Li2BaSiSe4 (I-42m): calculated and measured properties

Lattice constant c. Calculations give 8.387 Å with HSE06 hybrid DFT. Experiment gives 8.253 Å (tetragonal).

Band gap. Calculations give 3.61 eV with an optimally tuned hybrid with spin-orbit coupling, 1.83 eV with DFT-LDA, 2.39 eV with r2SCAN meta-GGA, 2.81 eV with HSE06 hybrid DFT, 2.32 eV with r2SCAN+rVV10, 1.79 eV with SG4, 2.02 eV with PBEsol+D3, 2.71 eV with HSEsol, 1.79 eV with DFT (PBEsol) and 2.35 eV with rSCAN. Measurements give 2.47 eV (tetragonal).

Lattice constant a. Calculations give 6.922 Å with HSE06 hybrid DFT. In the lab it is 6.921 Å (tetragonal).